Calculations on Im-3m Mo(100) with a Fm-3m Pd(100) overlayer, lattice match 2 with r2SCAN+rVV10 yield a W<sub>sep</sub> of 4.60 J/m², a d<sub>min</sub> (film–substrate) of 2.46 Å and a Φ(Pd) − Φ(Mo) of 1.10 eV. With r2SCAN+rVV10, we obtain for Fm-3m BaS(100) with a Fm-3m TaN(100) overlayer (remark: this method failed a lab check: work of separation) a W<sub>sep</sub> of 0.872 J/m².